Compound  Symmetry  Method  Result
BaSr(CO3)2  C2/c  r2SCAN  shear modulus μ 25.1 GPa; Young's modulus of elasticity 66.2 GPa; Poisson's ratio ν 0.32; volumetric mass density 3.94 g/cm³; bulk modulus (K) 59.8 GPa; Ranganathan–Ostoja-Starzewski anisotropy index 1.2
BaAlSi5O2N7  P1  r2SCAN  number of 5p electrons per barium atom in filled states 6.0; occupied Ba 5p band center relative to the valence band maximum -12.06 eV; number of 3p electrons per aluminum atom in filled states 0.8; occupied Al 3p band center relative to the valence band maximum -4.13 eV; number of 3p electrons per silicon atom in filled states 1.1; occupied Si 3p band center relative to the valence band maximum -5.06 eV
MgAu5Ga  P4/mmm  HSE06  theoretical band gap 0.00 eV
NaClF2  P63/mmc  r2SCAN  energy separation between the two highest valence bands 0.00 eV
PtCuSb  Cmce  r2SCAN  Sb NQCC (absolute value) 113 MHz; Sb NQR frequency ν_NQR (highest line) 31.3 MHz
Ba2FeScO5  Cmc2_1  r²SCAN+U  net magnetic moment μ 0.00 μ_B/atom
CaFe4Ge6  I-42m  r2SCAN  theoretical band gap 0.00 eV
Ta2MoRh  Fm-3m  r2SCAN  shear modulus μ 105 GPa; Young's modulus of elasticity 276 GPa; Poisson's ratio ν 0.32; volumetric mass density 14.4 g/cm³; bulk modulus (K) 250 GPa; Ranganathan–Ostoja-Starzewski anisotropy index 0.02